r²SCAN+rVV10 predicts that HgCd2S3(33-1) (Cc) (HgCd2S3-terminated, with HgCd2S3 beneath, from the bulk band edges) has a conduction band minimum below the vacuum level of 5.24 eV.
hybrid DFT (HSE06) gives InGeTe3(10-17) (R-3) (Te-terminated, with Te (out of GeTe), Ge (out of GeTe), In, Te and Te beneath, from the bulk band edges) a conduction band minimum below the vacuum level of 4.51 eV.
hybrid DFT (HSE06) predicts that Gd2W4O15(011) (P21/c) (O-terminated, with 2 O beneath, from the bulk band edges) has a conduction band minimum below the vacuum level of 3.46 eV.
DFT (r2SCAN) predicts that ZnHfN2(11-20) (P3m1) (ZnHfN2-terminated, with ZnHfN2 beneath, from the bulk band edges) has a conduction band minimum below the vacuum level of 1.67 eV.
r²SCAN+U+rVV10 gives AgCoF6(12-1) (P-1) (terminated by 0.5 F (out of AgCoF2), with 0.5 F (out of 2 F), 0.5 F (out of 2 F), half a plane of AgCoF2, 1.5 F (out of 2 F), 1.5 F (out of 2 F), AgCoF1.5 (out of AgCoF2) and 2 F beneath, from the bulk band edges) a conduction band minimum below the vacuum level of 8.74 eV.
hybrid DFT (HSE06) gives Na3As-type trilithium phosphide(10-11) (Li-terminated, with 2 Li beneath, from the bulk band edges) a conduction band minimum below the vacuum level of 1.92 eV.
hybrid DFT (HSE06) gives Zn3BeTe4(110) (I-42m) (Te-terminated, with 2 Zn beneath, from the bulk band edges) a conduction band minimum below the vacuum level of 2.81 eV.
hybrid DFT (HSE06) gives CaMnTeO6(0001) (P312) (terminated by half a plane of Ca, with 3 O beneath, from the bulk band edges) a conduction band minimum below the vacuum level of 1.90 eV.